* CH4N2S (space group P21/c, No. 14), under 8 GPa pressure: LDA effective mass of electrons 0.99 mₑ